In the lab, unstrained ZnTe (F-43m) shows a band gap of 2.26 eV (298 K). LAK predicts that zinc telluride in P6_422 (+2.25% uniaxial strain along [0001]) has a calculated Eg^dir of 1.097 eV.

LDA+U gives V2TiCaO8 in I-4m2 a calculated Eg^dir of 1.967 eV.

LDA gives AlBP2 in P-4m2 a calculated Eg^dir of 0.568 eV.

r2SCAN predicts that TlZnF3 in Pm-3m has a calculated Eg^dir of 4.501 eV.

r2SCAN predicts that BeHgMg2S4 in R3m has a calculated Eg^dir of 1.740 eV.

HSE12s gives GeSi5 in I-4m2 (-3% uniaxial strain along [110], other dimensions held) a calculated Eg^dir of 1.066 eV.

AK13 gives ordered Mg0.5Zn0.5S0.5Se0.5 in Pmm2 (at 1 GPa) a calculated Eg^dir of 3.824 eV.

HSE06 predicts that InSrClBr2 in P2_1/m (+2.4% biaxial strain in the (001) plane, other dimensions held) has a calculated Eg^dir of 3.858 eV.

DD-PBE0 gives AlAuSe2 in I-42d a calculated Eg^dir of 0.909 eV.

mBJ gives ordered Mg0.25Cd0.25Zn0.5S in R3m a calculated Eg^dir of 3.177 eV.

r²SCANh predicts that ordered In0.5Al0.5BP2 in Pmm2 (at 10 GPa) has a calculated Eg^dir of 1.012 eV.

HSE06 gives TaAg3SSe3 in R3m (-0.75% biaxial strain in the (0001) plane) a calculated Eg^dir of 3.026 eV.